DFT results

KSnBr3 in Cmcm, neutral Br interstitial, 30-atom cell by HSE06 → computed largest spacing between adjacent energy levels near the Fermi level 2.288 eV, computed occupied-unoccupied gap 0.000 eV
CrB-type YGe (100) surface in Cmcm, 4.2 Å film by PBEsol+D3(BJ) → density of states within about 0.2 eV of the Fermi energy 0.638 states/eV per atom
PdPb₂ (100) surface in I4/mcm, 13.8 Å film by PBEsol → density of states within about 0.2 eV of the Fermi energy 0.560 states/eV per atom
AgAuIn₄ in I422 by PBEsol → AgIn₂–AuIn₂ mixing energy (I4/mcm endmembers as reference) -6.093 meV/atom
Au8Ge in I4/mmm, (110) surface, 6.2 Å film by HSE06 (remark: doubtful) → density of states within about 0.2 eV of the Fermi energy 0.352 states/eV per atom
Na2ZnSn2S6 in Fdd2, Hg substituting for Na, 1 in 8 by PET-OMat-S (machine-learned potential) → substitutional energy 2.55 eV
GaSnTe in C2/m by r2SCAN+D3(BJ) → density of states within about 0.4 eV of the Fermi energy 0.090 states/eV per atom, G_VRH 15.15 GPa, Hill Young's modulus E_H 38.24 GPa, ν_H 0.262
KAs in P2₁2₁2₁ by PBEsol → formation energy -0.44 eV atom⁻¹; vs observed: formation enthalpy = -0.5332 eV/atom (298 K)